BEEF-vdW on rev-vdW-DF2 geometries gives an ordered monolayer of the alkene C20H40 (Si-H* + R-CH=CH2 → Si-CH2CH2R*, R = octadecyl) on hydrogen-terminated silicon (111) surface with a single hydrogen atom on every outermost silicon atom (remark: this kind of calculation missed its lab check) a SAM packing density with the lowest energy per adsorbate (3.13 vs 3.91 vs 5.21) of 3.13 molecules/nm².
BEEF-vdW on rev-vdW-DF2 geometries gives an ordered monolayer of the carboxylic acid C9H18O2 (R-COOH → RCOO* + ½ H2, R = octyl) on bare Cu(111) substrate (remark: this kind of calculation missed its lab check) a SAM packing density with the lowest energy per adsorbate (3.64 vs 4.55 vs 5.21) of 4.55 molecules/nm².
BEEF-vdW on rev-vdW-DF2 geometries predicts that an ordered monolayer of the amine C6H7N (R-NH2 → RNH2*, R = phenyl) on bare Co(0001) substrate (remark: this kind of calculation missed its lab check) has a SAM packing density with the lowest energy per adsorbate (3.17 vs 3.81 vs 4.76) of 3.17 molecules/nm².
rev-vdW-DF2 gives an ordered monolayer of the phosphonic acid C10H6F17O3P (R-PO(OH)2 → RPO3H* + H*, R = 1H,1H,2H,2H-perfluorodecyl, H* on a surface anion) on pristine (-111) facet of monoclinic-phase ZrO2 (remark: this kind of calculation missed its lab check; at one density or more, protons moved, so the layer isn't quite the equation's product) a more stable of the coverages 2.25 and 3.38 by energy per molecule of 2.25 molecules/nm².